## reaction W((CH3)3CN)2(N(CH3)2)2* → W((CH3)3CN)2(N(CH3)2)* + N(CH3)2* on W(110)
harmonic transition-state theory on rev-vdW-DF2 results
remark: this method missed its lab check on barriers
log10 of the forward rate constant in s⁻¹ at 200 °C: 12.0
log10 of the forward rate constant in s⁻¹ at 300 °C: 12.3
log10 of the forward rate constant in s⁻¹ at 400 °C: 12.6
log10 of the reverse rate constant in s⁻¹ at 300 °C, per site at unit coverages: 2.4
log10 of the fraction of gas-phase collisions with the surface that lead to reaction at 300 °C: 0.0

## the aqueous equilibrium [LaCl(H2O)7]²⁺ + H2O ⇌ [LaCl(OH)(H2O)7]⁺ + H⁺
ωB97M-V/SMD//B3LYP-D4 with no outer waters and a literature proton hydration energy results
remark: this method missed its lab check; the method's mean absolute error on like measurements is 4.1 log units
pKa (25 °C): 12.5
standard-state reaction Gibbs free energy (25 °C): 71.5 kJ/mol

## gaseous Bi(OMe), name: methoxobismuth
ωB97X-D3(BJ) results
net Hirshfeld charge on the Bi atom: 0.26 e
Hirshfeld partial charge on the methoxido ligand: -0.26 e
integrated spin density on the Bi atom (Hirshfeld partitioning): 1.85
Hirshfeld spin population on the methoxy ligand: 0.15

## amorphous Al2O3 with 7.2 OH per nm², reaction [C4H9O3P]H* + MoO2Cl2 → [C4H9O3P]MoOCl2(OH)* at a full inhibitor layer of butylphosphonic acid (bound by BuPO3H2 + OH* → PC4H10O3* + H2O; 5.4 per nm²), 1.11 nm² cell
rev-vdW-DF2//r²SCAN+rVV10 results
remark: not checked against measurements; one patch of a glass that a learned potential made; the reference layer relaxed to a lower form; the slab has a lower form
energy of the adsorbed products relative to the separated reactants: 0.13 eV